First-principles data

Task: estimate the Stillinger-Weber (force field) result for Hg1 Te5 Zn4 (I-4, no. 82).
Answer: lowest optical phonon at the zone centre (negative if imaginary) 63.93 cm⁻¹

Q: What does MACE-MPA-0 (machine-learned potential) give for Cd1 S1 Se1 Sn1 (P4/mmm, no. 123) (constrained to the PbSnSSe lattice)?
A: The lowest optical phonon at the zone centre (negative if imaginary) is -118.1 cm⁻¹.

Q: What does PET-OMAD-S+D3(BJ) (machine-learned potential) give for BaHgF2Cl2 (R-3m)?
A: The lowest optical phonon at the zone centre (negative if imaginary) is -111.4 cm⁻¹.

Task: estimate the PET-OMat-S (machine-learned potential) result for double perovskite strontium gallium tantalate (Fm-3m, no. 225) (+2% (110) biaxial strain).
Answer: lowest optical phonon at the zone centre (negative if imaginary) -104.8 cm⁻¹

When unstrained HfSiO4 (phase not stated) is measured, the electronic permittivity is 3.8.
Task: estimate the DFT-PBEsol result for hafnon (hafnium orthosilicate) (under +3% shear between [110] and [001]).
Answer: lowest optical phonon at the zone centre (negative if imaginary) 135.0 cm⁻¹, mean electronic relative permittivity 3.971 and long-wavelength refractive index (mean over directions) 1.993

Q: What does GFN1-xTB (tight binding) give for alpha-Ti (P63/mmc) (+1.6% biaxial strain in the (0001) plane)?
A: The lowest optical phonon at the zone centre (negative if imaginary) is 154.7 cm⁻¹.

Q: What does MACE-MPA-0 (machine-learned potential) give for B2 Ca2 Hg1 O6 (R-3m, no. 166)?
A: The lowest optical phonon at the zone centre (negative if imaginary) is -181.6 cm⁻¹.

Task: estimate the PET-MAD-S 1.6 (machine-learned potential) result for Cu2 Ni1 (I4/mmm, no. 139) (+1.6% (001) biaxial strain).
Answer: lowest optical phonon at the zone centre (negative if imaginary) 165.7 cm⁻¹

Q: What does DFT-PBEsol give for GaAl2PAs2 (P3m1) (+1% biaxial strain in the (0001) plane)?
A: The lowest optical phonon at the zone centre (negative if imaginary) is 62.19 cm⁻¹.

Q: What does PET-OMat-S (machine-learned potential) give for Pt2 Si2 Th1 (I4/mmm, no. 139)?
A: The lowest optical phonon at the zone centre (negative if imaginary) is 51.54 cm⁻¹.

Q: What does PET-OMat-S (machine-learned potential) give for Ga3 In1 Sb4 (Amm2, no. 38)?
A: The lowest optical phonon at the zone centre (negative if imaginary) is 30.72 cm⁻¹.

Task: estimate the DFT-PBE result for Ir2 Ti1 Zn1 (Fm-3m, no. 225) (biaxially strained by -2.4% in the (111) plane, cell otherwise fixed).
Answer: lowest optical phonon at the zone centre (negative if imaginary) 172.5 cm⁻¹

Task: estimate the DFT-PBEsol result for Mg1 O2 Zn1 (P4/mmm, no. 123) (biaxially strained by +1.5% in the (001) plane, cell otherwise fixed).
Answer: lowest optical phonon at the zone centre (negative if imaginary) 173.2 cm⁻¹, mean electronic relative permittivity 4.364, long-wavelength refractive index (mean over directions) 2.089 and birefringence (extraordinary less ordinary index) -0.004

Q: What does DFT-r2SCAN give for ThRh2Si2 (I4/mmm) (+1.2% biaxial strain in the (100) plane)?
A: The lowest optical phonon at the zone centre (negative if imaginary) is 109.8 cm⁻¹.

Q: What does PBE+D3(BJ) give for Mo2 Se3 Te1 (P3m1, no. 156)?
A: The lowest optical phonon at the zone centre (negative if imaginary) is 31.11 cm⁻¹.

Task: estimate the PBE+D3(BJ) result for 1T-PtSe2 (P-3m1) (-2.25% biaxial strain in the (0001) plane, other dimensions held).
Answer: lowest optical phonon at the zone centre (negative if imaginary) 166.3 cm⁻¹

Q: What does AM05 give for Ga2O3 (gallium(III) oxide) (R3m, no. 160)?
A: The lowest optical phonon at the zone centre (negative if imaginary) is 120.2 cm⁻¹.

Experiment gives unstrained GaN (zinc blende, F-43m) an electronic permittivity of 5.35 (single crystal, 300 K). Experiment gives unstrained GaN (zincblende, F-43m) a refractive index of 2.3 (at 1550 nm).
Q: What does DFT-PBE give for cubic gallium(III) nitride (+0.75% [001] uniaxial strain)?
A: The lowest optical phonon at the zone centre (negative if imaginary) is 510.5 cm⁻¹, the mean electronic relative permittivity is 6.155 and the long-wavelength refractive index (mean over directions) is 2.481.

Q: What does DFT-PBE give for Cl1 Ni2 P1 (P-4m2, no. 115)?
A: The lowest optical phonon at the zone centre (negative if imaginary) is 113.8 cm⁻¹.

Task: estimate the PET-OMat-S (machine-learned potential) result for Bi1 O3 Ru1 (R3c, no. 161).
Answer: lowest optical phonon at the zone centre (negative if imaginary) 80.70 cm⁻¹

Q: What does DFT-PBE give for ScGa4AlN6 (Cm)?
A: The lowest optical phonon at the zone centre (negative if imaginary) is 145.5 cm⁻¹, the mean electronic relative permittivity is 5.885 and the long-wavelength refractive index (mean over directions) is 2.426.

Task: estimate the MACE-MPA-0 (machine-learned potential) result for Al3 Co1 Ir1 Pt1 (P4mm, no. 99) (remark: doubtful: it relaxed to a cell whose proportions differ from the given one's by over 8%).
Answer: lowest optical phonon at the zone centre (negative if imaginary) 66.51 cm⁻¹

Task: estimate the PET-OMat-S (machine-learned potential) result for NbWAs2P2 (Cm).
Answer: lowest optical phonon at the zone centre (negative if imaginary) 136.0 cm⁻¹

Q: What does MACE-MPA-0 (machine-learned potential) give for Co1 Mo2 Ru1 (P4/mmm, no. 123)?
A: The lowest optical phonon at the zone centre (negative if imaginary) is 106.1 cm⁻¹.